{"compound": "wurtzite ZnO(101̄0) bearing 11.9 F per nm² after fluorination", "system": "surface O atom (bonded to 4 Zn; 1.5 Å below the adsorbate-free surface's top heavy atom) beside reacted SiHCl3 (split into Cl2HSi (on O) and Cl (on Zn)), coverage 0.75 × 10¹⁴ cm⁻²", "method": "r²SCAN+rVV10", "remark": "the surface is metastable, as it has a lower form; other products may be lower", "shortest bond length O-Zn [Å]": 1.90, "longest bond length O-Zn [Å]": 2.06}